Computed values

Hf2Ta2C3(31-1) slab (space group C2/m)
functional: r2SCAN
work function: 3.80 eV

HfZn2Ge (space group P4/mmm), (112) surface
functional: r2SCAN
work function: 4.07 eV